DFT results

the reaction Ru(Me-amd)2(CO)* → Ru(Me-amd)2* + CO* on Ru(0001) (Me-amd: N,N'-dimethylacetamidinate) was studied in RPBE//rev-vdW-DF2 (remark: this method puts whole depositions too far uphill), where its reaction energy (each species adsorbed separately) equals -0.30 eV. The reaction BH2* + H* → BH* + H2(g) (elimination from an adsorbed fragment; the group's H leaves with the other site's H) at two neighbouring rebonded atoms at a step's foot (Si-BH2 and Si-H) on otherwise H-saturated Si(001)(2×1) containing rebonded SB steps (4.73 nm² simulation cell) was studied in RPBE//r2SCAN+rVV10 (remark: not checked against measurements; a state with two lone dangling bonds may have a lower, spin-polarized form; other bonds change too; the initial surface has a lower form; the path's product lies well above the lowest; the surface rearranged as it relaxed), where its reaction energy (to the separated products) equals 1.59 eV. Within RPBE//rev-vdW-DF2, breakdown of BH₂N(CH₃)₂ already adsorbed on molybdenum (111) into N(CH₃)₂* and BH₂* (remark: not checked against measurements) is found to have a reaction energy (each species adsorbed separately) of -0.26 eV. *C₂H₅ + *O → *CH₃CH + *OH on Ir(111) was studied in r2SCAN+rVV10//rev-vdW-DF2 (remark: not checked against measurements), where its reaction energy (each species adsorbed separately) equals 0.05 eV. The reaction O-[C5H13O2Si]* + HfCl4 → O-HfCl3* + [C5H13O2Si]Cl at a full inhibitor layer of trimethoxy(propyl)silane (bound by Si(nPr)(OMe)3 + H* → SiC5H13O2* + CH4O; 2.8 per nm²), less one molecule per cell, on amorphous SiO₂ surface bearing 4.1 OH groups per nm² (1.45 nm² periodic slab model) was studied in HSE06-D3(BJ)//r2SCAN+rVV10 (remark: not checked against measurements; one patch of a glass that a learned potential made; the separated products may be too high; the slab has a lower form), where its reaction energy (from the separated reactants to the separated products) equals -0.16 eV. the bond scission of adsorbed C₂H₅ that gives C₂H₄* and H* on nickel (111) was studied in rev-vdW-DF2 (remark: not checked against measurements), where its reaction energy (each species adsorbed separately) equals -0.36 eV. breakdown of CH₃NH already adsorbed on tungsten (110) into CH₃* and NH* was studied in RPBE//rev-vdW-DF2 (remark: not checked against measurements), where its reaction energy (each species adsorbed separately) equals -1.21 eV. Within r2SCAN+rVV10, the reaction AlMe2(OiPr) → AlMe(OiPr)* + Me* (AlMe2(OiPr) = isopropoxodimethylaluminium) at a full inhibitor layer of acetylacetone (enol) (bound by Hacac → C5H7O2* + ½ H2; 2.7 per nm²), less one molecule per cell, on bare Cu(111) (1.48 nm² cell) (remark: not checked against measurements; the inhibitors move aside, over an unknown barrier) is found to have a reaction energy (from the separated reactants to the adsorbed products) of -1.29 eV.